First-principles data

When In substituting for Sn (next to 1 S and 5 Se) in a sheet of Sn2PtSSe5 (25% In) is calculated with rev-vdW-DF2 (remark: doubtful), the workfunction is 6.0 eV.
We ran PBE+D3(BJ) on ordered In0.5Ga0.5Se (Cm) and found that its average spacing between neighboring layers is 8.153 angstrom.
When the (11-20) face of ScZnInO4 (R3m) (film thickness 5.2 Å) is calculated with SevenNet-l3i5+D3(BJ) (machine-learned potential), the surface energy γ is 1.3 J/m^2.
When the (001) face of B31 manganese monophosphide (film thickness 5.9 Å) is calculated with PBE, the electronic density of states near the Fermi level (within about 0.2 eV) is 0.824 states/eV per atom, the spin polarization near EF is -37.22 % and the highest spin moment of any atom is 2.288 Bohr magnetons.